Compound; System; Functional; Remark; NQCC C_Q for ²H [MHz]; Quadrupole asymmetry parameter η
InGaZnO₄ (amorphous, quench rate = 3 K/ps); "H atom (neighbours In at 1.79 Å (which has 5 O), Ga at 2.14 Å (5 O); nearest O at 2.45 and 2.47 Å) at interstitial H (charge -1; as H on metal; nearest metals In at 1.8 Å, Ga at 2.1 Å, Ga at 2.6 Å, Ga at 2.8 Å and Ga at 2.8 Å)"; LAK on r2SCAN geometries; "such values missed their lab check, which had only other elements; a learned potential made the glass; usually not the lowest form at this charge; includes a lasting rearrangement of the glass"; 0.060; 0.05